Calculated properties

| Crystal | Space group | Functional | Result |
|---|---|---|---|
| Rh2Ge | Fm-3m | r²SCAN | unscreened plasma energy of free electrons 7.43 eV; lowest plasmon 17.36 eV; plasmonic quality −ε1/ε2 at 633 nm 0.74; sunlight absorbed by an opaque piece 34 %; daylight through a 10 nm film 39 %; mean interband ε2 from 800 to 2500 nm 15 |
| SrAuZn2Sn | I4mm | r²SCAN | mean Bader basin volume (Sr) 19.8 Å³; mean Bader basin volume (Au) 28.8 Å³; mean Bader basin volume (Zn) 17.5 Å³; mean Bader basin volume (Sn) 29.8 Å³ |
| Ba2SnS4 | P21/c | r²SCAN+rVV10 shifted to the HSE06 gap | refractive index at 589 nm (at 12° from a) 2.35; refractive index at 589 nm (along b) 2.36; refractive index at 589 nm (at 11° from c) 2.39 |
| gamma-silver(I) tungstate | Fd-3m | r²SCAN | nearest neighbours (W–O) 1.79 Å; nearest neighbours (Ag–O) 2.48 Å |
| SnTaV2O8 | Cmmm | r²SCAN+U | bulk over shear modulus 2.06; longitudinal sound speed 7.63 km/s; transverse sound speed 4.14 km/s; mean sound speed 4.62 km/s; Debye temperature 618 K; minimum lattice thermal conductivity 1.8 W/(m K) |
| YMg5Rh2 | Immm | r²SCAN | computed band gap 0.00 eV |
| Pt6B | Fddd | r²SCAN | absorption of a small sphere in water (400 to 700 nm) 19 μm²/μm³; absorption of a small sphere in water (700 to 1350 nm) 3.2 μm²/μm³ |
| SrPuBr6 | R-3 | r²SCAN+U | net magnetic moment 0.50 μB per atom |
| Ba3B2S6 | C2/c | r²SCAN+rVV10 | hole mass (along [10−1]) 1.1 m_e; hole mass (along b) 1.5 m_e; hole mass (at 24° from [101]) 40 m_e |
| Ca2Pd2Sn | Immm | r²SCAN | states at the Fermi level 0.46 per eV per atom |
| Zr2MoGa2 | P4/mbm | r²SCAN | interband ε2 (3 eV) 17; interband ε2 (5 eV) 8.0 |
| Na2Pb(BO3)2 | R-3 | r²SCAN | quadrupole coupling size (O) 5.10 MHz; highest NQR line (O) 1.35 MHz |